We ran r2SCAN on interstitial O at the As core of the 90° Shockley partial in GaAs (F-43m) (Burgers vector 1/6⟨112⟩, line along ⟨110⟩, glide plane (111), core structure: glide set, with the double-period reconstruction, one defect per 16.0 Å of line) and found that its nearest-neighbour distance of O in the bulk, charge state 0 is 1.75 Å, its q_Löwdin(O), bulk, defect charge 0 is -0.73 e and its relaxation volume Ω_rel in the bulk for charge state 0 is 13.2 Å³.